Calculated properties

Crystal & Space group & Case & Functional & Remark & Result \\
\hline
InN (10$\bar{1}$0) surface, otherwise clean & - & reaction Cl* + H* → HCl(g) (recombinative desorption) at two top atoms that face each other across a trough (In-Cl and N-H), 1.61 nm² surface cell & r2SCAN+rVV10 & - & zero-point correction to the reaction energy (to the separated products) -0.16 eV \\
am-Ga$_2$O$_3$ & - & Ga atom (bonded to 4 O at 1.82 to 1.87 Å) (the lower in coupling of 2 such), quenched, defect-free, sample ID 8 & r2SCAN with semicore states & such values missed their lab check; a learned potential made the glass & quadrupole coupling C_Q of ⁷¹Ga -17.8 MHz \\
tetragonal TiAl intermetallic & P4/mmm & L10 phase, relaxed shear along [110] on the (001) plane & DFT (r2SCAN) & run without spin, though a magnetic state lies lower at the highest stress & strain normal to the plane (at 1.4% shear strain) 0.0 %; strain normal to the plane (at 3.5% shear strain) 0.2 %; strain normal to the plane (at 7% shear strain) 0.8 %; strain normal to the plane (at 10.5% shear strain) 1.7 %; strain normal to the plane (at 14% shear strain) 3.0 %; strain normal to the plane (at 17.5% shear strain) 4.5 % \\
Hf_Mo–H_ad complex in free-standing monolayer 2H-MoSe$_2$ & - & - & rev-vdW-DF2 & the same atoms are lower as another defect; not checked against measurements & binding energy (positive if they attract) (between neutral defects) 1.37 eV \\
gas-phase ion-pair process e⁻ + Co(CF$_3$)(CO)$_3$ → Co(CO)$_3$⁺ + CF$_3$⁻ + e⁻ & - & - & r2SCAN-D4//ωB97X-D3(BJ) & not checked against measurements; a ground state's spin is unsure & thermochemical threshold energy at 0 K 8.29 eV \\
Ti substituting for Co at the coincidence interface of Si-terminated CoSi$_2$(111) with Ru(0001) & - & one solute per 0.86 nm² of interface, lattice-matched at 7:13 surface cells with a 5.2° twist, mismatch strain of 2% and 2% taken up by Ru & RPBE & not checked against measurements; an idealized interface, with no sites tried inside the Ru & segregation energy from its most stable form, off the lattice sites beside an empty Co site, in bulk CoSi2 (negative if bound) (most stable site) -1.05 eV \\
second transition state in the aqueous cleavage of the Si-O bond of Si(CF3)(OH)2-OSiH3 (a cluster model of a low-k film or a silane's monolayer) by HF with H3O⁺ & - & 3 further explicit waters, etchant at 1 mol/L, its parts already together, associative path; at this point: H transfer & B3LYP-D4/C-PCM & - & Si-O distance (bond to the leaving group) 1.814 Å; magnitude of the imaginary frequency 496 cm-1 \\
Se replacing a dangling-bond N atom whose three back-bonds go to Ga, near the Si$_3$N$_4$/GaN interface on the polar faces of GaN & - & in the GaN, 1.1 Å away from interface 2 with Si$_3$N$_4$, nitrogen face (000$\bar{1}$) & DFT (r2SCAN) & one site in one model; not checked against measurements & passivation reaction energy (negative if exothermic) exchanging atoms with trigonal Se and N2 molecules (Fermi level at mid-gap of GaN) -0.98 eV \\
amorphous In-Ga oxide (In:Ga = 3:1) & - & O atom (bonded to 2 In and 1 Ga; 2.58 Å from the defect) at interstitial H (charge -1; as H on metal; nearest metals Ga at 1.7 Å, In at 2.3 Å, Ga at 2.9 Å, Ga at 3.2 Å and In at 3.3 Å) & HSE06 on r2SCAN geometries & such values missed their lab check; a learned potential made the glass; usually not the lowest form at this charge & quadrupole coupling C_Q of ¹⁷O 6.23 MHz \\
the gas-phase protolysis Pt(NH2)Cl(CO)2 + NH3 → Pt(NH2)2(CO)2 + HCl & - & - & collision-limit rate theory on ωB97M-V//ωB97X-D3(BJ) & this method missed its lab check on rates; no saddle was found, and the real rate may be far lower & log10 of an upper bound on the rate constant in cm³ molecule⁻¹ s⁻¹ (100 °C, high-pressure limit) -22.9; log10 of an upper bound on the rate constant in cm³ molecule⁻¹ s⁻¹ (200 °C, high-pressure limit) -20.0; log10 of an upper bound on the rate constant in cm³ molecule⁻¹ s⁻¹ (300 °C, high-pressure limit) -18.2; log10 of an upper bound on the rate constant in cm³ molecule⁻¹ s⁻¹ (400 °C, high-pressure limit) -16.8 \\
polar Pca2_1 Hf$_{0.5}$Zr$_{0.5}$O$_2$(001) slab between the Ti faces of two TiN(111) electrodes shorted together & - & 8 cation planes thick, ordered alloy, rock-salt TiN strained to the film, abrupt single-domain model, polarization relative to cubic fluorite, 1/2 O removed per outermost cation at the top interface, polarized away from the top interface & TASK on r2SCAN+rVV10 geometries & the same calculation in HSE06 missed its lab check; the film became distorted at an interface & electron barrier (interface that the polarization points toward) 0.54 eV \\
c-Si & - & Fe-Au pair (Fe$_{\mathrm{i}}$–Au$_{\mathrm{Si}}$), charge 0, spin 3/2, about Cs symmetry, nucleus: Si with 4 Si at 2.34 to 2.35 Å, 4.74 Å from the atom with the most spin, mean of 2 alike & DD-PBE0 on HSE06 geometries & the isotropic part lacks core polarization & isotropic ²⁹Si hyperfine coupling a -6.03 MHz; axial ²⁹Si hyperfine coupling b (A∥ = a + 2b) -1.27 MHz \\
interstitial H in amorphous In-Ga oxide (In:Ga = 1:5) & - & 180-atom sample no. 2 & HSE06 + transition-state theory with r2SCAN prefactors & a learned potential made the glass; the activation energy is too high, to judge by measurements & log10 of the defect's diffusivity in cm²/s (charge +1, at 100 °C) -18.9; log10 of the defect's diffusivity in cm²/s (charge +1, at 200 °C) -15.3; log10 of the defect's diffusivity in cm²/s (charge +1, at 300 °C) -12.9; log10 of the defect's diffusivity in cm²/s (charge +1, at 400 °C) -11.2 \\
reconstructed fluorinated monoclinic HfO$_2$($\bar{1}$11) surface bearing F, after adsorption of 4.6 HF/nm² & - & 1.31 nm² surface cell & rev-vdW-DF2//r2SCAN+rVV10 & a rebuilt layer, which a real surface needn't reach & shift of the vacuum level from the unmodified surface (against the potential deep in the slab) -1.04 eV \\
otherwise H-passivated C(111) diamond surface & - & reaction H(g) + F* → HF(g) (abstraction by a radical) at a surface C atom, neighbouring C atom carrying H, lateral cell area 0.88 nm² & r2SCAN+rVV10 & - & Bader charge of the reacting C atom at the transition state 0.15 e; Bader charge of the reacting F atom at the transition state -0.61 e; Bader charge of the reacting H atom at the transition state 0.13 e \\
one F atom on free-standing monolayer h-BN, single B vacancy with 3 rim atoms replaced by O & - & at the landing position & HSE06-D3(BJ) on r2SCAN+rVV10 geometries & - & net spin moment 1 μB; computed gap between the filled and empty levels at Γ (in a periodic sheet of 71 atoms) 0.59 eV \\
rhombohedral BaTiO$_3$ & - & K atom occupying a Ba lattice site (K$_{\mathrm{Ba}}$), chemical potentials referenced to the elemental phases & hybrid DFT (HSE06) & not checked against measurements & formation energy with Fermi level in mid gap 3.42 eV; most stable charge with Fermi level in mid gap -1 e; formation energy with Fermi level at valence band top (charge +1) 4.03 eV; formation energy with Fermi level at valence band top (charge -1) 5.50 eV \\
α-cristobalite SiO$_2$(101) with single silanols (one OH per surface Si) at 4.9 per nm² & - & reaction O-H* + Co(acac)3 → O-Co(acac)2* + Hacac (first ligand exchange), 1.63 nm² surface cell & r2SCAN+rVV10 & a structure isn't fully relaxed; its electronic state is in doubt; the saddle may be that of another motion & zero-point correction to the activation barrier (from the adsorbed state) -0.03 eV; zero-point correction to the transition-state energy (relative to the separated reactants) -0.04 eV \\
amorphous In-Ga-Zn-O (In:Ga:Zn = 2:3:1) & - & O atom (bonded to 2 In, 1 Ga and 1 Zn; 3.79 Å from the defect) at interstitial H (charge -1; as H on metal; nearest metals Ga at 1.9 Å, In at 1.9 Å, Ga at 3.0 Å, Ga at 3.2 Å and Ga at 3.3 Å) & DFT (r2SCAN) & not checked against measurements; a learned potential made the glass; usually not the lowest form at this charge; without the cell's charged background, about 0.2 eV higher per unit of positive charge; with the core hole its sign may differ & initial-state O 1s binding-energy shift (relative to its element's mean in the defect-free film) -0.02 eV; initial-state O 1s binding-energy shift (relative to the same atom without the defect) -0.43 eV \\
β-Si3N4(0001) with 6.0 Si-H and 6.0 NH per nm² & - & O atom (bonded to Si of the surface; accepting an H bond from N) of reacted O3 (split into OH (with H from the slab, on Si), O (on Si) and O (on N)), at a coverage of 0.67/nm² & HSE06 ΔSCF on r2SCAN+rVV10 geometries & not checked against measurements; other products may be lower; less sure, as electrons probably drifted into a level that the hole pulls down & core-level O 1s binding-energy shift (relative to O bonded to 2 O in gaseous O3) -14.35 eV \\
product-side complex on the gas-phase ligand-exchange pathway from Ru(CH$_3$)$_2$Cl$_2$ + Al(CH$_3$)$_3$ to Ru(CH$_3$)$_3$Cl + Al(CH$_3$)$_2$Cl & - & triplet state & ωB97X-D3(BJ) & - & entropy at 298 K and 1 bar relative to the separated reactants -184.4 J/(mol K); Cl-Al distance (additional bond between the two reactants) 2.28 Å; Cl-Al Mayer bond order (additional bond between the two reactants) 0.63; total Hirshfeld charge on the first reactant's atoms 0.01 e; net spin population on the first reactant's atoms 1.93 \\
cubic Ni & Fm$\bar{3}$m & [111] tensile deformation with full transverse and shear relaxation & DFT-PBEsol & past the first instability in PBEsol & distance between the Ni-Ni neighbours that the load stretches most (at 30% tensile strain) 2.938 Å \\
amorphous Ga-Zn oxide (Ga:Zn = 5:1) & - & Ga atom (neighbours O at 1.81, 1.85, 1.85 and 1.94 Å; nearest metal Ga at 2.83 Å; 2.6 Å from the defect) at interstitial H (charge +1; as a hydroxyl; nearest metals Ga at 2.5 Å, Ga at 2.6 Å, Ga at 3.1 Å, Ga at 3.4 Å and Ga at 3.5 Å) & HSE06 ΔSCF on r2SCAN geometries & not checked against measurements; a learned potential made the glass; without the cell's charged background, about 0.2 eV higher per unit of positive charge & core-level Ga 2p binding-energy shift (relative to its element's mean in the defect-free film) 0.53 eV \\
4H-SiC substrate with its polar faces covered by nitrided SiO$_2$ & - & Si atom (bonded to 1 H at 1.46 Å, 2 O at 1.61 to 1.66 Å and 1 N at 1.73 Å; bonded to the added H; 1.8 Å into the amorphous SiO2 from the interface at the Si face (0001) of 4H-SiC) at an O vacancy with added 2 H (charge +2; 1.3 Å into the amorphous SiO2 from the interface at the Si face (0001) of 4H-SiC) in a stack & PBEsol ΔSCF on HSE06 geometries & atoms' shifts narrowly missed their lab check; one small model of the interface; the frozen core made Si's shifts 12% too large in test molecules & core-level Si 2p binding-energy shift (relative to the same atom without the defect) 0.02 eV; initial-state part of the Si 2p shift (relative to the same atom without the defect) 0.13 eV; final-state (screening) part of the Si 2p shift (relative to the same atom without the defect) -0.11 eV \\